Compound; Space group; System; Method; Result
BClCu₄N₂; P4/mmm; -; PBEsol; lowest zone-centre optic mode frequency (negative when imaginary) -25.77 cm^-1
wurtzite TeZn; P6₃mc; -; PBE+D3; lowest zone-centre optic mode frequency (negative when imaginary) 38.80 cm^-1
MgO₂Zn; P3m1; -1% isotropic strain within the (10-10) plane; r2SCAN; "lowest zone-centre optic mode frequency (negative when imaginary) 80.19 cm^-1; one-third of the trace of the high-frequency dielectric tensor 3.723; n_avg (long-wavelength limit, mean over directions) 1.930"
GeSi₂Sn; P-4m2; +1.2% isotropic strain within the (001) plane; PBE; lowest zone-centre optic mode frequency (negative when imaginary) 81.62 cm^-1